Calculated properties

Formula  Symmetry  Functional  Electronic permittivity  Refractive index  Birefringence  Reflectance below the gap  Electronic polarisability [Å³ per formula unit]
NiFeCr4S8  No. 216  HSE06  13.5  3.68  0.000  0.328  46.5
AlSiP  No. 160  HSE06  8.74  2.96  0.052  0.245  10.6